{"compound": "Ca4LaO(BO3)3", "space_group": "Cm", "method": "DFT (r2SCAN)", "remark": "signs depend on the cell's orientation", "piezoelectric stress coefficient (e31) [C/m²]": 0.39, "piezoelectric stress coefficient (e32) [C/m²]": 0.45, "piezoelectric stress coefficient (e33) [C/m²]": -0.10, "piezoelectric stress coefficient (e35) [C/m²]": 0.01}
{"compound": "Na₅Nd₄Ge₄O₁₆F", "space_group": "I4̄, tetragonal", "method": "DFT (r2SCAN)", "remark": "signs depend on the cell's orientation", "piezoelectric stress coefficient (e14) [C/m²]": -0.05, "piezoelectric stress coefficient (e15) [C/m²]": -0.05, "piezoelectric stress coefficient (e31) [C/m²]": -0.08, "piezoelectric stress coefficient (e36) [C/m²]": -0.20}
{"compound": "Be2Ge2AsP3", "space_group": "C2", "method": "DFT (r2SCAN)", "remark": "signs depend on the cell's orientation", "piezoelectric stress coefficient (e14) [C/m²]": 0.07, "piezoelectric stress coefficient (e16) [C/m²]": -0.12, "piezoelectric stress coefficient (e21) [C/m²]": -0.15, "piezoelectric stress coefficient (e22) [C/m²]": -0.02, "piezoelectric stress coefficient (e23) [C/m²]": 0.07, "piezoelectric stress coefficient (e25) [C/m²]": 0.09}
{"compound": "La11Y5O24", "space_group": "C2", "method": "DFT (r2SCAN)", "remark": "signs depend on the cell's orientation", "piezoelectric stress coefficient (e34) [C/m²]": 0.07, "piezoelectric stress coefficient (e36) [C/m²]": -0.01}
{"compound": "ZnO", "space_group": "F-43m", "method": "DFT (r2SCAN)", "remark": "signs depend on the cell's orientation", "piezoelectric stress coefficient (e14) [C/m²]": 0.86}
{"compound": "Ba₅P₂O₂", "space_group": "Ima2, orthorhombic", "method": "r2SCAN+rVV10 and r2SCAN", "remark": "signs depend on the cell's orientation", "piezoelectric stress coefficient (e15) [C/m²]": -0.07, "piezoelectric stress coefficient (e24) [C/m²]": -0.12, "piezoelectric stress coefficient (e31) [C/m²]": -0.53, "piezoelectric stress coefficient (e32) [C/m²]": -0.20, "piezoelectric stress coefficient (e33) [C/m²]": 0.87}
{"compound": "AuGaS₂", "space_group": "Cc, monoclinic", "method": "DFT (r2SCAN)", "remark": "signs depend on the cell's orientation", "piezoelectric stress coefficient (e11) [C/m²]": -0.38, "piezoelectric stress coefficient (e12) [C/m²]": -0.24, "piezoelectric stress coefficient (e13) [C/m²]": -0.11, "piezoelectric stress coefficient (e15) [C/m²]": -0.17, "piezoelectric stress coefficient (e24) [C/m²]": 0.00, "piezoelectric stress coefficient (e26) [C/m²]": -0.16}
{"compound": "TaMo2O8", "space_group": "Cm", "method": "r2SCAN+U and HSE06", "remark": "signs depend on the cell's orientation", "piezoelectric stress coefficient (e31) [C/m²]": 0.06, "piezoelectric stress coefficient (e32) [C/m²]": -0.44, "piezoelectric stress coefficient (e33) [C/m²]": -0.22, "piezoelectric stress coefficient (e35) [C/m²]": -0.06}
{"compound": "stannite Cu2ZnSiS4", "space_group": "I-42m", "method": "DFT (r2SCAN)", "remark": "signs depend on the cell's orientation", "piezoelectric stress coefficient (e14) [C/m²]": -0.12, "piezoelectric stress coefficient (e36) [C/m²]": -0.08}
{"compound": "ZnGeSe2", "space_group": "P3m1", "method": "r2SCAN+rVV10 and r2SCAN", "remark": "signs depend on the cell's orientation", "piezoelectric stress coefficient (e15) [C/m²]": 0.21, "piezoelectric stress coefficient (e22) [C/m²]": 0.41, "piezoelectric stress coefficient (e31) [C/m²]": 0.24, "piezoelectric stress coefficient (e33) [C/m²]": 1.12}
{"compound": "K₂Sn₂O₃", "space_group": "I2₁3, cubic", "method": "DFT (r2SCAN)", "remark": "signs depend on the cell's orientation", "piezoelectric stress coefficient (e14) [C/m²]": -0.04}
{"compound": "Na2Ca3Al2F14", "space_group": "I213", "method": "DFT (r2SCAN)", "remark": "signs depend on the cell's orientation", "piezoelectric stress coefficient (e14) [C/m²]": 0.14}
{"compound": "Cs₃B₆H₁₂Se₄Br", "space_group": "P6₃mc, hexagonal", "method": "DFT (r2SCAN)", "remark": "signs depend on the cell's orientation", "piezoelectric stress coefficient (e15) [C/m²]": 0.00, "piezoelectric stress coefficient (e31) [C/m²]": 0.00, "piezoelectric stress coefficient (e33) [C/m²]": 0.10}
{"compound": "Ti₃Pd₄Sb₄", "space_group": "I4̄2m, tetragonal", "method": "DFT (r2SCAN)", "remark": "signs depend on the cell's orientation", "piezoelectric stress coefficient (e14) [C/m²]": -0.16, "piezoelectric stress coefficient (e36) [C/m²]": -0.16}
{"compound": "CH₃NH₃AsO₂·H₂O", "space_group": "P2₁, monoclinic", "method": "r2SCAN+rVV10 and r2SCAN", "remark": "signs depend on the cell's orientation", "piezoelectric stress coefficient (e34) [C/m²]": -0.02, "piezoelectric stress coefficient (e36) [C/m²]": 0.02}
{"compound": "Nb₂Co₂InSb", "space_group": "I4̄2d, tetragonal", "method": "DFT (r2SCAN)", "remark": "signs depend on the cell's orientation", "piezoelectric stress coefficient (e14) [C/m²]": 1.53, "piezoelectric stress coefficient (e36) [C/m²]": 1.52}